non-crystalline In–Ga–Zn oxide with [In]:[Ga]:[Zn] = 2:3:1, O atom (bonded to 2 Ga and 1 Zn; to 2 Ga and 2 Zn without the defect; 2.59 Å from the defect) at interstitial H (charge -1; as H on metal; nearest metals Zn at 1.6 Å, Ga at 2.6 Å, Ga at 2.7 Å, Ga at 3.1 Å and Ga at 3.1 Å) | DFT (r2SCAN) (remark: such values missed their lab check; a learned potential made the glass; usually not the lowest form at this charge) | ¹⁷O QCC (C_Q): 4.92 MHz | quadrupole asymmetry parameter η: 0.69
amorphous Ga2O3, O atom (bonded to 3 Ga; 3.25 Å from the defect) at interstitial H (charge -1; as H on metal; nearest metals Ga at 1.6 Å, Ga at 2.3 Å, Ga at 2.6 Å, Ga at 2.7 Å and Ga at 3.1 Å) | LAK on r²SCAN geometries (remark: such values missed their lab check; a learned potential made the glass; usually not the lowest form at this charge; includes a lasting rearrangement of the glass) | ¹⁷O QCC (C_Q): 4.69 MHz
indium gallium oxide (amorphous, 3 In per 1 Ga), O atom (bonded to 4 In; 2.96 Å from the defect) at interstitial H (charge +1; as a hydroxyl; nearest metals In at 2.4 Å, Ga at 2.7 Å, In at 2.7 Å, In at 2.8 Å and In at 2.9 Å) | HSE06 on r²SCAN geometries (remark: such values missed their lab check; a learned potential made the glass) | ¹⁷O QCC (C_Q): -2.03 MHz
non-crystalline In–Ga–Zn oxide with [In]:[Ga]:[Zn] = 4:2:3, O atom (bonded to 2 In, 1 Ga and 1 Zn; 3.48 Å from the defect) at interstitial H (charge +1; as a hydroxyl; nearest metals Ga at 2.3 Å, Zn at 2.4 Å, Ga at 2.8 Å, In at 3.1 Å and Zn at 3.2 Å) | HSE06 on r²SCAN geometries (remark: such values missed their lab check; a learned potential made the glass) | ¹⁷O QCC (C_Q): 2.75 MHz
gallium zinc oxide (amorphous, 1 Ga per 2 Zn), O atom (bonded to 1 Ga and 2 Zn; 2.95 Å from the defect) at interstitial H (charge -1; as H on metal; nearest metals Ga at 1.6 Å, Zn at 1.8 Å, Zn at 2.8 Å, Ga at 2.9 Å and Ga at 2.9 Å) | HSE06 on r²SCAN geometries (remark: such values missed their lab check; a learned potential made the glass; usually not the lowest form at this charge; the sign means little, as η is near 1) | ¹⁷O QCC (C_Q): 4.42 MHz
non-crystalline In–Ga–Zn oxide with [In]:[Ga]:[Zn] = 3:1:2, O atom (bonded to 1 In and 3 Zn at 1.89 to 2.29 Å), non-defective cell, melt-quench realization 4 | HSE06 on r²SCAN geometries (remark: such values missed their lab check; a learned potential made the glass) | ¹⁷O QCC (C_Q): -4.11 MHz
amorphous InGaZnO4, O atom (bonded to 1 In, 2 Ga and 1 Zn; 3.08 Å from the defect) at an O vacancy (charge 0; the missing O was bonded to 1 In, 1 Ga and 2 Zn; nearest metals In at 1.7 Å, Ga at 1.7 Å, Zn at 2.4 Å, Zn at 2.8 Å and In at 3.6 Å) | HSE06 on r²SCAN geometries (remark: such values missed their lab check; a learned potential made the glass; the sign means little, as η is near 1) | ¹⁷O QCC (C_Q): -2.81 MHz
non-crystalline In–Ga–Zn oxide with [In]:[Ga]:[Zn] = 2:1:1, O atom (bonded to 2 In and 2 Zn; 3.74 Å from the defect) at an O vacancy (charge 0; the missing O was bonded to 3 In; nearest metals In at 1.7 Å, In at 1.9 Å, In at 2.3 Å, In at 3.1 Å and Ga at 3.3 Å) | LAK on r²SCAN geometries (remark: such values missed their lab check; a learned potential made the glass) | ¹⁷O QCC (C_Q): 0.88 MHz
gallium zinc oxide (amorphous, 1 Ga per 1 Zn), O atom (bonded to 1 Ga and 3 Zn; 3.47 Å from the defect) at an O vacancy (charge +2; the missing O was bonded to 2 Ga and 2 Zn; nearest metals Ga at 2.5 Å, Zn at 2.6 Å, Zn at 3.0 Å, Ga at 3.1 Å and Zn at 3.1 Å) | HSE06 on r²SCAN geometries (remark: such values missed their lab check; a learned potential made the glass) | ¹⁷O QCC (C_Q): 2.12 MHz
amorphous In-Ga-Zn oxide (In:Ga:Zn = 1:1:4), O atom (bonded to 1 In and 3 Zn; 3.66 Å from the defect) at an O vacancy holding one H (charge +1; as H on metal; the missing O was bonded to 1 Ga and 2 Zn; nearest metals Zn at 1.9 Å, Ga at 1.9 Å, Zn at 2.3 Å, Zn at 3.5 Å and In at 3.6 Å) | DFT (r2SCAN) (remark: such values missed their lab check; a learned potential made the glass; the sign means little, as η is near 1) | ¹⁷O QCC (C_Q): 2.41 MHz | quadrupole asymmetry parameter η: 0.98
indium zinc oxide (amorphous, 1 In per 2 Zn), O atom (bonded to 2 In and 2 Zn; 2.78 Å from the defect) at an O vacancy holding two H (charge +2; as one H on metal and a hydroxyl; the missing O was bonded to 2 In and 2 Zn; nearest metals Zn at 1.9 Å, In at 2.0 Å, In at 2.3 Å, Zn at 3.0 Å and Zn at 3.5 Å) | LAK on r²SCAN geometries (remark: such values missed their lab check; a learned potential made the glass; the sign means little, as η is near 1) | ¹⁷O QCC (C_Q): 1.61 MHz
non-crystalline In–Ga–Zn oxide with [In]:[Ga]:[Zn] = 10:1:1, O atom (bonded to 3 In and 1 Zn; 3.36 Å from the defect) at interstitial H (charge -1; as H on metal; nearest metals In at 1.8 Å, In at 2.0 Å, Ga at 3.2 Å, In at 3.3 Å and Zn at 3.5 Å) | HSE06 on r²SCAN geometries (remark: such values missed their lab check; a learned potential made the glass; usually not the lowest form at this charge) | ¹⁷O QCC (C_Q): 1.88 MHz
amorphous In-Zn oxide (In:Zn = 5:1), O atom (bonded to 4 In; 3.37 Å from the defect) at interstitial H (charge +1; as a hydroxyl; nearest metals In at 2.5 Å, In at 2.6 Å, In at 2.7 Å, In at 2.9 Å and In at 3.0 Å) | HSE06 on r²SCAN geometries (remark: such values missed their lab check; a learned potential made the glass) | ¹⁷O QCC (C_Q): -1.96 MHz
non-crystalline In–Ga–Zn oxide with [In]:[Ga]:[Zn] = 4:1:1, O atom (bonded to 2 In and 1 Ga; to 3 In and 1 Ga without the defect; 2.66 Å from the defect) at an O vacancy holding one H (charge -1; as H on metal; the missing O was bonded to 2 In, 1 Ga and 1 Zn; nearest metals Zn at 1.8 Å, In at 1.8 Å, Zn at 2.5 Å, In at 2.7 Å and In at 3.5 Å) | LAK on r²SCAN geometries (remark: such values missed their lab check; a learned potential made the glass; it may ionize in a larger cell; metals trap two of the electrons, and in HSE06 such forms are almost never as stable as charge +1) | ¹⁷O QCC (C_Q): 3.40 MHz
gallium zinc oxide (amorphous, 1 Ga per 5 Zn), O atom (bonded to 3 Zn; to 4 Zn without the defect; 3.19 Å from the defect) at an O vacancy (charge +2; the missing O was bonded to 4 Zn; nearest metals Zn at 2.4 Å, Zn at 2.5 Å, Zn at 2.5 Å, Zn at 2.7 Å and Zn at 3.6 Å) | DFT (r2SCAN) (remark: such values missed their lab check; a learned potential made the glass) | ¹⁷O QCC (C_Q): 3.59 MHz | quadrupole asymmetry parameter η: 0.85
non-crystalline In–Ga–Zn oxide with [In]:[Ga]:[Zn] = 1:4:1, O atom (bonded to 2 Ga and 2 Zn; 3.70 Å from the defect) at interstitial H (charge -1; as a hydroxyl; nearest metals Ga at 2.4 Å, Ga at 2.4 Å, Ga at 2.5 Å, In at 2.7 Å and In at 2.9 Å) | DFT (r2SCAN) (remark: such values missed their lab check; a learned potential made the glass; metals trap two of the electrons, and in HSE06 such forms are almost never as stable as charge +1; includes a lasting rearrangement of the glass) | ¹⁷O QCC (C_Q): -2.36 MHz | quadrupole asymmetry parameter η: 0.16
amorphous In-Ga-Zn oxide (In:Ga:Zn = 3:1:1), O atom (bonded to 3 In and 1 Zn; 3.89 Å from the defect) at interstitial H (charge +1; as a hydroxyl; nearest metals In at 2.6 Å, In at 2.7 Å, In at 2.8 Å, Ga at 2.8 Å and In at 3.0 Å) | DFT (r2SCAN) (remark: such values missed their lab check; a learned potential made the glass) | ¹⁷O QCC (C_Q): 2.28 MHz | quadrupole asymmetry parameter η: 0.37
non-crystalline In–Ga–Zn oxide with [In]:[Ga]:[Zn] = 1:3:6, O atom (bonded to 1 Ga and 3 Zn; 3.53 Å from the defect) at an O vacancy holding two H (charge +2; as one H on metal and a hydroxyl; the missing O was bonded to 1 Ga and 3 Zn; nearest metals Ga at 1.7 Å, Zn at 2.0 Å, Zn at 2.1 Å, Zn at 2.4 Å and Ga at 3.3 Å) | HSE06 on r²SCAN geometries (remark: such values missed their lab check; a learned potential made the glass; includes a lasting rearrangement of the glass) | ¹⁷O QCC (C_Q): 2.11 MHz
non-crystalline In–Ga–Zn oxide with [In]:[Ga]:[Zn] = 1:3:2, O atom (bonded to 1 Ga and 2 Zn; 3.33 Å from the defect) at an O vacancy holding one H (charge -1; as H on metal; the missing O was bonded to 1 In, 1 Ga and 1 Zn; nearest metals Zn at 1.5 Å, Ga at 1.6 Å, In at 2.4 Å, Ga at 3.1 Å and Zn at 3.3 Å) | LAK on r²SCAN geometries (remark: such values missed their lab check; a learned potential made the glass; the structure isn't a minimum in HSE06; metals trap two of the electrons, and in HSE06 such forms are almost never as stable as charge +1) | ¹⁷O QCC (C_Q): 5.13 MHz
amorphous In-Ga oxide (In:Ga = 1:1), O atom (bonded to 2 In and 2 Ga; 3.55 Å from the defect) at interstitial H (charge +1; as a hydroxyl; nearest metals In at 2.6 Å, In at 2.7 Å, Ga at 2.8 Å, In at 2.8 Å and Ga at 2.9 Å) | DFT (r2SCAN) (remark: such values missed their lab check; a learned potential made the glass) | ¹⁷O QCC (C_Q): 3.02 MHz | quadrupole asymmetry parameter η: 0.89
amorphous In2O3, O atom (bonded to 3 In; 2.93 Å from the defect) at interstitial H (charge +1; as a hydroxyl; nearest metals In at 2.5 Å, In at 2.5 Å, In at 2.7 Å, In at 2.8 Å and In at 2.9 Å) | DFT (r2SCAN) (remark: such values missed their lab check; a learned potential made the glass) | ¹⁷O QCC (C_Q): 4.99 MHz | quadrupole asymmetry parameter η: 0.43
indium zinc oxide (amorphous, 1 In per 3 Zn), O atom (bonded to 3 In and 1 Zn; 3.95 Å from the defect) at an O vacancy holding one H (charge +1; as H on metal; the missing O was bonded to 3 In and 1 Zn; nearest metals Zn at 2.0 Å, In at 2.1 Å, In at 2.2 Å, In at 2.7 Å and Zn at 2.8 Å) | LAK on r²SCAN geometries (remark: such values missed their lab check; a learned potential made the glass) | ¹⁷O QCC (C_Q): -3.92 MHz
amorphous In-Ga oxide (In:Ga = 1:2), O atom (bonded to 2 In and 1 Ga; 3.72 Å from the defect) at interstitial H (charge +1; as a hydroxyl; nearest metals Ga at 2.5 Å, In at 2.6 Å, In at 2.6 Å, In at 2.9 Å and In at 2.9 Å) | HSE06 on r²SCAN geometries (remark: such values missed their lab check; a learned potential made the glass; includes a lasting rearrangement of the glass) | ¹⁷O QCC (C_Q): 4.29 MHz
non-crystalline In–Ga–Zn oxide with [In]:[Ga]:[Zn] = 1:1:2, O atom (bonded to 1 In, 1 Ga and 2 Zn; to 1 In, 1 Ga and 1 Zn without the defect; 3.54 Å from the defect) at an O vacancy holding one H (charge -1; as H on metal; the missing O was bonded to 2 In and 2 Zn; nearest metals Zn at 1.6 Å, In at 1.9 Å, Zn at 2.3 Å, In at 2.8 Å and Zn at 3.5 Å) | LAK on r²SCAN geometries (remark: such values missed their lab check; a learned potential made the glass; metals trap two of the electrons, and in HSE06 such forms are almost never as stable as charge +1) | ¹⁷O QCC (C_Q): -1.02 MHz